With HSE06, we obtain for a (110) film of CdSnSb2 (about 14 Å thick, with As for the outermost Sb) an ionization potential of 4.93 eV. Calculations on the (11-20) rhombohedral Zn3CdS4 surface (R3m, rhombohedral) (t_film = 7.7 Å) with HISS yield an ionization potential of 7.15 eV. Calculations on the (010) monoclinic Sr2SbSnP surface (P21/m, monoclinic) (t_film = 4.4 Å) with PBEsol yield an ionization potential of 4.02 eV. Calculations on the (11-20) trigonal GaB2P2Sb surface (P3m1, trigonal) (t_film = 3.6 Å) with HSEsol yield an ionization potential of 5.80 eV.